First-principles data

Ru3CoSc4 [I4/mmm], (1 0 0) slab | r2SCAN (remark: on (100), O next to Ru and Sc, H to Co, Ru and Sc) | dissociative chemisorption energy of H2O with fragments on neighbouring sites at the r²SCAN level -3.18 eV